DFT results

formula; method; remark; log10 of the thermal desorption rate constant k_des in s⁻¹ at 200 °C; log10 of the thermal desorption rate constant k_des in s⁻¹ at 300 °C; log10 of the thermal desorption rate constant k_des in s⁻¹ at 400 °C
RhCl(CO)2 adsorbed on Rh(111); detailed balance with unit sticking on r2SCAN+rVV10//rev-vdW-DF2; "the same calculation in rev-vdW-DF2 missed its lab check on binding energies; the slab's lower magnetic state isn't used"; -25.3; -17.7; -12.5